MgTa$_2$O$_6$ (Pbcn, #60), Li substituting for Mg
functional: r2SCAN with HSE06 band edges
remark: further charges may be stable
unpaired electrons (charge 0): 1
unpaired electrons (charge -1): 0.00

alpha-Al$_2$O$_3$ (R$\bar{3}$c, #167), N interstitial
functional: r2SCAN with HSE06 band edges
remark: further charges may be stable
unpaired electrons (charge +3): 0.00
unpaired electrons (charge +2): 1
unpaired electrons (charge 0): 1
unpaired electrons (charge -1): 0.00
unpaired electrons (charge -3): 0.00

defect spinel Zn$_2$Ti$_3$O$_8$, Al substituting for Zn
functional: r2SCAN with HSE06 band edges
remark: further charges may be stable
unpaired electrons (charge +1): 0.00
unpaired electrons (charge 0): 1

BaAl$_4$S$_7$ (Pmn2$_1$, #31), S self-interstitial
functional: r2SCAN with HSE06 band edges
unpaired electrons (charge +2): 0.00
unpaired electrons (charge +1): 1
unpaired electrons (charge 0): 0.00
unpaired electrons (charge -2): 0.00

Ag$_2$BeSiSe$_4$ (I$\bar{4}$, #82), P substituting for Si
functional: r2SCAN with HSE06 band edges
unpaired electrons (charge +1): 0.00
unpaired electrons (charge 0): 1
unpaired electrons (charge -1): 0.00

MgZnS$_2$ (Pmc2$_1$, #26), Li substituting for Mg
functional: r2SCAN with HSE06 band edges
unpaired electrons (charge +1): 0.00
unpaired electrons (charge 0): 1
unpaired electrons (charge -1): 0.00